r2SCAN+rVV10 gives cubic perovskite RbPaO3 a volumetric mass density of 7.26 g/cm^3, a formation energy ΔE_cp relative to the most competing phases of -160 meV atom⁻¹ and an atomization energy per atom of 6.64 eV/atom. r2SCAN+rVV10 predicts that tetragonal Cs5Hg19 (space group I4/m) has a volumetric mass density of 9.83 g/cm^3, a formation energy ΔE_cp relative to the most competing phases of -7 meV atom⁻¹, an atomization energy per atom of 1.00 eV/atom and a density of states at the Fermi energy of 0.34 per eV per atom. r2SCAN+rVV10 gives α-ZrNI (space group Pmmn) a volumetric mass density of 5.30 g/cm^3, a formation energy ΔE_cp relative to the most competing phases of -130 meV atom⁻¹ and an atomization energy per atom of 5.74 eV/atom. In the lab, ZrNI (Pmmn) shows a density of 5.31 g/cm³ (FeOCl type, X-ray density, X-ray powder diffraction). DFT (r2SCAN) gives rhombohedral Mg2ZnWO6 (space group R3) a volumetric mass density of 6.16 g/cm^3, a formation energy ΔE_cp relative to the most competing phases of 36 meV atom⁻¹ and an atomization energy per atom of 5.46 eV/atom.